Au₆InAl (No. 12) by hybrid DFT (HSE06) -> computed VBM–CBM gap 0.00 eV